| Compound | Symmetry | Case | Method | Result |
|---|---|---|---|---|
| tetragonal CaMnAsH | P4/nmm | at a pressure of 10 GPa | DFT (LDA) | computed electronic band gap 0.00 eV |
| HfFeNiSi2 | I-4m2 | - | WC | V/N 13.3 Å³/atom |